DFT results

## pristine W(100), one impact of a neutral 8 eV He atom, incident along the normal, on a line that passes 1.36 Å from W at the top and 1.23 Å from W 1.5 Å below the top, slab at 0 K
r²SCAN molecular dynamics results
remark: one trajectory, not a mean
maximum He penetration depth (measured from the highest target atom, negative above it): 0.34 angstrom
closest approach d$_{min}$ of the incident particle to any W atom: 1.42 angstrom
max. recoil KE of any W slab atom: 0.40 eV

## bixbyite indium sesquioxide, indium vacancy next to a gallium atom occupying an indium lattice site (V$_{\mathrm{In}}$–Ga$_{\mathrm{In}}$), charge 0, spin 1/2, on the In site with 6 O at a mean 2.19 Å and the In site with 6 O at a mean 2.19 Å, about C1 symmetry, nucleus: In with 6 O at 2.13 to 2.45 Å, 2.45 Å from the atom with the most spin
HSE results
NQCC of ¹¹⁵In: 229 MHz
asymmetry parameter η: 0.44
local spin population from Voronoi analysis: -0.001 electrons
PAW-sphere s spin population of the atom: -0.001 electrons
N$_{p}$↑ − N$_{p}$↓ in the atom's PAW sphere: -0.001 electrons
d-projected spin magnetization within the atom's PAW sphere: 0.001 electrons